DFT results

Calculations on an O atom (bonded to 2 In, 1 Ga and 1 Zn; 3.12 Å from the defect) at interstitial H (charge -1; as H on metal; nearest metals In at 1.7 Å, Ga at 2.4 Å, In at 2.6 Å, In at 3.1 Å and In at 3.2 Å) in amorphous InGaZnO₄ with r2SCAN (remark: not checked against measurements; a learned potential made the glass; usually not the lowest form at this charge; without the cell's charged background, about 0.2 eV higher per unit of positive charge; with the core hole its sign may differ) yield an initial-state chemical shift of the O 1s binding energy from its mean in the defect-free film of 0.41 eV and an O 1s binding energy shift in the initial-state approximation, relative to the same atom without the defect of -0.14 eV.
Calculations on an O atom (bonded to 4 In; 2.93 Å from the defect) at an O vacancy holding two H (charge 0; as two H on metals; the missing O was bonded to 3 In; nearest metals In at 2.0 Å, In at 2.4 Å, In at 2.5 Å, In at 2.6 Å and In at 3.1 Å) in amorphous 5:1:6 indium-gallium-zinc oxide with r2SCAN (remark: not checked against measurements; a learned potential made the glass; includes a lasting rearrangement of the glass; with the core hole its sign may differ) yield an initial-state chemical shift of the O 1s binding energy from its mean in the defect-free film of 0.49 eV and an O 1s binding energy shift in the initial-state approximation, relative to the same atom without the defect of -0.17 eV.
Calculations on an O atom (bonded to 2 In, 1 Ga and 1 Zn; 3.04 Å from the defect) at interstitial H (charge -1; as H on metal; nearest metals Zn at 1.8 Å, In at 1.9 Å, Zn at 3.0 Å, Zn at 3.1 Å and In at 3.2 Å) in amorphous 4:2:3 indium-gallium-zinc oxide with r2SCAN (remark: not checked against measurements; a learned potential made the glass; usually not the lowest form at this charge; without the cell's charged background, about 0.2 eV higher per unit of positive charge; with the core hole its sign may differ) yield an initial-state chemical shift of the O 1s binding energy from its mean in the defect-free film of 0.23 eV and an O 1s binding energy shift in the initial-state approximation, relative to the same atom without the defect of -0.23 eV.
Calculations on an O atom (neighbours Zn at 1.98 Å (which has 4 O), Zn at 1.99 Å (5 O), In at 2.12 Å (6 O), In at 2.26 Å (5 O)) in amorphous 3:1:2 indium-gallium-zinc oxide (pristine structure from quench run 6) with r2SCAN (remark: not checked against measurements; a learned potential made the glass) yield an initial-state chemical shift of the O 1s binding energy from its mean in the defect-free film of 0.08 eV.
Calculations on an O atom (bonded to 4 Zn; 3.03 Å from the defect) at interstitial H (charge -1; as H on metal; nearest metals Zn at 1.6 Å, Zn at 1.9 Å, Zn at 2.4 Å, Zn at 2.4 Å and Zn at 2.9 Å) in a-InZnO (In:Zn = 1:5) with r2SCAN (remark: not checked against measurements; a learned potential made the glass; usually not the lowest form at this charge; without the cell's charged background, about 0.2 eV higher per unit of positive charge; with the core hole its sign may differ) yield an initial-state chemical shift of the O 1s binding energy from its mean in the defect-free film of 0.06 eV and an O 1s binding energy shift in the initial-state approximation, relative to the same atom without the defect of 0.05 eV.
Calculations on an O atom (bonded to 1 Ga and 2 Zn; 2.95 Å from the defect) at an O vacancy holding one H (charge -1; as H on metal; the missing O was bonded to 2 Ga and 1 Zn; nearest metals In at 1.8 Å, Zn at 2.1 Å, Ga at 2.7 Å, In at 3.0 Å and Ga at 3.1 Å) in amorphous 1:1:2 indium-gallium-zinc oxide with r2SCAN (remark: not checked against measurements; a learned potential made the glass; it may ionize in a larger cell; metals trap two of the electrons, and in HSE06 such forms are almost never as stable as charge +1; without the cell's charged background, about 0.2 eV higher per unit of positive charge; with the core hole its sign may differ) yield an initial-state chemical shift of the O 1s binding energy from its mean in the defect-free film of -0.07 eV and an O 1s binding energy shift in the initial-state approximation, relative to the same atom without the defect of 0.01 eV.
Calculations on an O atom (bonded to 2 In and 2 Zn; 2.31 Å from the defect) at an O vacancy (charge +2; the missing O was bonded to 3 In and 1 Zn; nearest metals Zn at 2.3 Å, In at 2.3 Å, In at 2.4 Å, In at 2.7 Å and Zn at 3.1 Å) in amorphous 10:1:1 indium-gallium-zinc oxide with r2SCAN (remark: not checked against measurements; a learned potential made the glass; without the cell's charged background, about 0.2 eV higher per unit of positive charge; with the core hole its sign may differ) yield an initial-state chemical shift of the O 1s binding energy from its mean in the defect-free film of 0.70 eV and an O 1s binding energy shift in the initial-state approximation, relative to the same atom without the defect of 0.52 eV.
Calculations on an O atom (bonded to 1 In and 3 Zn; 2.70 Å from the defect) at interstitial H (charge +1; as a hydroxyl; nearest metals Zn at 2.3 Å, In at 2.5 Å, Zn at 2.7 Å, Zn at 2.7 Å and Zn at 2.8 Å) in amorphous In-Zn oxide (In:Zn = 1:3) with r2SCAN (remark: not checked against measurements; a learned potential made the glass; includes a lasting rearrangement of the glass; without the cell's charged background, about 0.2 eV higher per unit of positive charge; with the core hole its sign may differ) yield an initial-state chemical shift of the O 1s binding energy from its mean in the defect-free film of 0.27 eV and an O 1s binding energy shift in the initial-state approximation, relative to the same atom without the defect of -0.03 eV.
Calculations on an O atom (bonded to 2 Ga and 1 Zn; 3.78 Å from the defect) at interstitial H (charge -1; as a hydroxyl; nearest metals Zn at 2.4 Å, In at 2.7 Å, In at 2.8 Å, Ga at 2.8 Å and Ga at 3.0 Å) in amorphous 1:3:2 indium-gallium-zinc oxide with r2SCAN (remark: not checked against measurements; a learned potential made the glass; it may ionize in a larger cell; metals trap two of the electrons, and in HSE06 such forms are almost never as stable as charge +1; without the cell's charged background, about 0.2 eV higher per unit of positive charge; with the core hole its sign may differ) yield an initial-state chemical shift of the O 1s binding energy from its mean in the defect-free film of 0.21 eV and an O 1s binding energy shift in the initial-state approximation, relative to the same atom without the defect of 0.08 eV.
With r2SCAN, we obtain for an O atom (bonded to 3 In; 3.11 Å from the defect) at interstitial H (charge +1; as a hydroxyl; nearest metals In at 2.7 Å, In at 2.8 Å, In at 3.1 Å, In at 3.2 Å and In at 3.2 Å) in amorphous In2O3 (remark: not checked against measurements; a learned potential made the glass; includes a lasting rearrangement of the glass; without the cell's charged background, about 0.2 eV higher per unit of positive charge; with the core hole its sign may differ) an initial-state chemical shift of the O 1s binding energy from its mean in the defect-free film of -0.30 eV and an O 1s binding energy shift in the initial-state approximation, relative to the same atom without the defect of -0.09 eV.
Calculations on an O atom (bonded to 2 In and 2 Zn; 3.61 Å from the defect) at an O vacancy (charge 0; the missing O was bonded to 3 In; nearest metals In at 1.8 Å, In at 1.9 Å, In at 2.5 Å, In at 3.2 Å and Zn at 3.5 Å) in amorphous 2:1:2 indium-gallium-zinc oxide with r2SCAN (remark: not checked against measurements; a learned potential made the glass; with the core hole its sign may differ) yield an initial-state chemical shift of the O 1s binding energy from its mean in the defect-free film of -0.52 eV and an O 1s binding energy shift in the initial-state approximation, relative to the same atom without the defect of -0.17 eV.
With r2SCAN, we obtain for an O atom (bonded to 2 In and 1 Ga; 3.51 Å from the defect) at an O vacancy (charge +2; the missing O was bonded to 1 In and 2 Ga; nearest metals Ga at 2.0 Å, Ga at 2.1 Å, In at 2.2 Å, Ga at 3.2 Å and In at 3.2 Å) in amorphous In-Ga oxide (In:Ga = 3:1) (remark: not checked against measurements; a learned potential made the glass; without the cell's charged background, about 0.2 eV higher per unit of positive charge; with the core hole its sign may differ) an initial-state chemical shift of the O 1s binding energy from its mean in the defect-free film of -0.24 eV and an O 1s binding energy shift in the initial-state approximation, relative to the same atom without the defect of -0.15 eV.